First-principles data

According to r2SCAN+D3(BJ)-ATM, V2Pd2GeSi (Pmc2_1) (remark: doubtful: it includes the strain energy of another functional's geometry) has a formation energy of -0.5 eV per atom.
At the SevenNet-l3i5 (machine-learned potential) level, Mn5Pd (Pmmm) shows a formation energy of 0.1 eV per atom.
At the r2SCAN meta-GGA level, MgSc4InC2 (P-6m2) shows a formation energy of -0.6 eV per atom.
According to DFT (PBEsol), Sn5CdSe6 (C2/m) has a formation energy of -0.4 eV per atom.
At the HSE06 hybrid DFT level, EuCuAs (P4/nmm) (remark: doubtful: it includes the strain energy of another functional's geometry) shows a formation energy of -0.9 eV per atom.
At the r2SCAN meta-GGA level, AgPAsN (I2_12_12_1) (remark: doubtful) shows a formation energy of 0.0 eV per atom.
At the r2SCAN+rVV10 level, TiMnCoSn (F-43m) shows a formation energy of -0.2 eV per atom.
At the PET-OMat-S (machine-learned potential) level, Co10CuRu (Cm) shows a formation energy of 0.1 eV per atom.
According to PET-OMat-S (machine-learned potential), Zr3NbCN2 (Imm2) has a formation energy of -1.2 eV per atom.
At the r2SCAN meta-GGA level, AgScF4 (P4/mmm) shows a formation energy of -3.2 eV per atom.
According to TPSS, Mg2Cd3S3Se2 (R3m) (remark: doubtful: it includes the strain energy of another functional's geometry) has a formation energy of -0.9 eV per atom.
According to DFT (PBEsol), Cd2HgZnS4 (P1) has a formation energy of -0.5 eV per atom.
According to DFT (PBEsol), Cd3PbS3Se (Amm2) has a formation energy of -0.5 eV per atom.
At the DFT-LDA level, SrPtH4 (Immm) shows a formation energy of -0.7 eV per atom.
At the r2SCAN meta-GGA level, MgC4O4 (I4_1/amd) shows a formation energy of -1.1 eV per atom.
At the PET-OMat-S (machine-learned potential) level, PdZnIn4 (P4/mmm) shows a formation energy of -0.2 eV per atom.